Calculated properties

orthorhombic KNaCa₂I₂Br₄ (space group Amm2)
functional: SevenNet-0 (machine-learned potential)
V/N: 35.2 Å3/atom

monoclinic KNaTl₂I₄ (space group P2/m), uniaxially strained by -1.5% along [100]
functional: GGA-PBEsol
V/N: 39.5 Å3/atom

monoclinic ordered PbSe₀.₇₅S₀.₂₅ (space group Cm)
functional: PET-OMat-S (machine-learned potential)
formation energy from the elements: -0.41 eV/atom

Cu3O (space group P6322)
functional: HSE06 hybrid DFT
average DOS within approximately ±0.2 eV of the Fermi level: 0.096 states/eV per atom

monoclinic Fe₂CoPt₆Ni₃ (space group C2/m)
functional: HSE06 hybrid DFT
average DOS within approximately ±0.4 eV of the Fermi level: 0.275 states/eV per atom
DOS spin polarization near EF: -22.57 %
maximum spin magnetic moment on a single atom: 3.715 μ_B
E_mix (ref. FePt₂Ni and CoPt₂Ni, both P4/mmm): -20.89 meV/atom

tetragonal Ca₄IrRhAg₂N₂ (space group I4/mmm)
functional: HSE06 hybrid DFT
computed electronic band gap: 0.00 eV

cubic AgSn₂ (space group Fm-3m), -0.8% biaxial strain parallel to (111)
functional: r2SCAN meta-GGA
lattice parameter a: 6.746 Å
volumetric mass density: 7.476 g cm⁻³
nearest-neighbor distance averaged over all atoms: 2.919 Å
minimum first-shell distance around Sn: 2.919 Å
longest Sn bond length in the first coordination shell: 2.928 Å
out-of-plane strain ε⊥ for the (111) orientation: 2.001 %

rhombohedral ZnZrF₆ (space group R-3), uniaxially strained by -1.6% along [0001]
functional: r2SCAN meta-GGA
mean electronic dielectric constant ε∞: 2.118
long-wavelength index of refraction (isotropic average): 1.455
refractive index difference ne − no: -0.003